Simulation summary

DFT-PBEsol run on rock-salt TiN (Fm-3m, No. 225) finished: electronic DOS in a window of about ±0.4 eV centered on the Fermi energy = 0.392 states/eV per atom, Voigt–Reuss–Hill shear modulus = 207.4 GPa, polycrystalline Young's modulus (Hill) = 506.4 GPa, second-order elastic constant C11 = 663.5 GPa, second-order elastic constant C12 = 122.2 GPa, second-order elastic constant C44 = 173.4 GPa [experiment: shear modulus = 173 GPa (Brillouin scattering), Young's modulus = 350 GPa, C11 = 631 GPa (cubic), C12 = 165 GPa (cubic), C44 = 163 GPa (cubic)]